First-principles data

compound  symmetry  case  method  remark  result
second transition state in the aqueous cleavage of the Si-Si bond of Si(SiH3)2(OH)-SiH3 (a cluster model of silicon) by F⁻  -  3 further explicit waters, etchant at 1 mol/L, associative path; at this point: Si-Si breaks and H transfer  B3LYP-D4/C-PCM  -  interatomic distance r(Si-Si) for the bond to the departing group 3.697 Å; imaginary-mode frequency νi (magnitude) 58 1/cm
pair of neutral Ga and Y atoms in vacuum  -  lowest electronic state found, head-on collision, vs. center-of-mass energy  scalar-relativistic CCSD(T)  not checked against measurements  apsis of the collision at 1 eV 2.142 Å; apsis of the collision at 3 eV 1.948 Å; apsis of the collision at 10 eV 1.664 Å; apsis of the collision at 30 eV 1.380 Å; apsis of the collision at 100 eV 1.081 Å; apsis of the collision at 300 eV 0.829 Å
gas-phase DEA channel Fe(CO)5 + e⁻ → Fe(CO)4⁻ + CO  -  -  r2SCAN-D4//ωB97X-D3(BJ)  not checked against measurements; the double hybrid and the other functionals disagree  thermochemical threshold at 0 K -0.72 eV
the gas-phase dissociative electron attachment e⁻ + SnH2(NH2) → SnH(NH2)⁻ + H  -  -  PBE0-D3(BJ)//ωB97X-D3(BJ)  not checked against measurements  thermochemical threshold at 0 K 0.93 eV
gas-phase reaction Y(iBu)3 → YH(iBu)2 + Me2C=CH2  -  -  transition-state theory on CCSD(T)//PBE0-D3(BJ)  not checked against measurements; the saddle lies below the separated products  log10(k∞/s⁻¹) at 200 °C 5.9; log10(k∞/s⁻¹) at 300 °C 7.2; log10(k∞/s⁻¹) at 400 °C 8.1
Zr2Ga  I4/mcm  DFT-r2SCAN optimised crystal structure  r2SCAN with spin–orbit coupling  -  ρλ along the a axis at constant λ 14.9 ×10⁻¹⁶ Ω m²; ρ₀λ product along c (constant mean free path approximation) 9.22 ×10⁻¹⁶ Ω m²; ρλ product (constant mean free path, from the direction-averaged conductivity) 12.4 ×10⁻¹⁶ Ω m²
SiO2(101) (α-cristobalite, 4.9 single silanols/nm²)  -  band of the C-C stretch of CH bonded to two C and Hf (the higher in wavenumber of 2 such; 2 modes per cell) at the reacting site before the step O-Hf(C5H5)(NMe2)2* → O-HfH(C5H5)(NMe2)* + MeN=CH2 (earlier: HfCp(NMe2)3 binds at O-H and loses NMe2 as HNMe2), supercell cross-section 1.6 nm²  rev-vdW-DF2  -  average length of the bonds undergoing the stretching vibration 1.421 Å
wurtzite aluminum nitride  -  Al-site P, charge state -2, off-center P, free-carrier scattering neglected, defect concentration 1×10²⁰ cm⁻³, directionally averaged  HSE06 (partly with r2SCAN force constants) + T-matrix and Boltzmann transport  the same calculation in r2SCAN missed its lab check on dopants that give free carriers  lattice thermal conductivity κL at 300 K in the mass-only approximation for defect scattering 334 W m⁻¹ K⁻¹